Within DFT (PBEsol), a C dopant on a N site (site 2 of 6) in AlGa₅N₆ in P3m1 (on 1 of 24 sublattice sites) is found to have a substitution energy of 3.62 eV.
Within DFT (PBE), a vanadium dopant on a Pt site in a sheet of PtTe₂ (platinum ditelluride) (on 1 of 12 sublattice sites) is found to have a substitution energy of 1.01 eV.
A Bi dopant on a Sb site in AuSb₂ (gold diantimonide) in Pa3̄ (on 1 of 16 sublattice sites) was studied in DFT (PBEsol), where its substitution energy equals 0.12 eV.
Within PET-OMAD-S (machine-learned potential), a Sc dopant on a Zr site in ordered Hf₀.₅Zr₀.₂₅Ti₀.₂₅O₂ in I4̄2m (on 1 of 4 sublattice sites) is found to have a substitution energy of 1.84 eV.
Within r²SCAN+D3(BJ), an As dopant on a S site in hexagonal cadmium sulfide (on 1 of 24 sublattice sites) (remark: doubtful: it includes the strain energy of another functional's geometry) is found to have a substitution energy of 2.83 eV.
A Zn dopant on an Al site (site 1 of 3) in ordered Ga₀.₅Al₀.₅N in Cm (on 1 of 9 sublattice sites) was studied in MACE-MPA-0 (machine-learned potential), where its substitution energy equals 3.19 eV.
A Li dopant on a Sn site in alpha-tin monoxide in P4/nmm (on 1 of 16 sublattice sites) was studied in DFT-LDA (remark: doubtful: it includes the strain energy of another functional's geometry), where its substitution energy equals -1.04 eV.
Within PBE+D3(BJ), I substituting for Se in trigonal Se in P3121 (1 in 27) (remark: doubtful: it relaxed to a cell whose proportions differ from the given one's by over 8%) is found to have a substitution energy of 0.65 eV.
Within DFT-LDA, a W dopant on a Ti site (site 2 of 2) in ordered Hf₀.₂₅Ti₀.₇₅N in R3̄m (on 1 of 12 sublattice sites) (remark: doubtful: it includes the strain energy of another functional's geometry) is found to have a substitution energy of 3.48 eV.
Within AM05, a Bi dopant on a Ge site in ordered Ge₁.₅Si₁.₅N₄ in P6̄ (on 1 of 6 sublattice sites) (remark: doubtful: it includes the strain energy of another functional's geometry) is found to have a substitution energy of 5.17 eV.
A Bi dopant on a Mo site (next to 6 Se) in MoSeTe in P6̄m2 (on 1 of 8 sublattice sites) was studied in SevenNet-l3i5 (machine-learned potential) (remark: doubtful: it includes the strain energy of another functional's geometry), where its substitution energy equals 3.06 eV.
Within DFT (PBE), I substituting for Te in HgTe in P3221 (1 in 12) is found to have a substitution energy of 0.04 eV.
Within PET-OMat-S (machine-learned potential), a Ga dopant on a Si site in HgN₂Si in R3m (on 1 of 7 sublattice sites) is found to have a substitution energy of 0.66 eV.
Within DFT (PBEsol), an In dopant on a Sn site (site 1 of 2) in ordered KSn₀.₅Ge₀.₅Sb in P3m1 (on 1 of 8 sublattice sites) is found to have a substitution energy of 0.59 eV.
An In dopant on a Si site (site 1 of 3) in moissanite-6H (silicon carbide) (on 1 of 24 sublattice sites) was studied in PET-MAD-S 1.6 (machine-learned potential), where its substitution energy equals 4.22 eV.
As substituting for Ge in Ge in Ia-3 (1 in 32) was studied in DFT (r2SCAN), where its substitution energy equals 0.27 eV.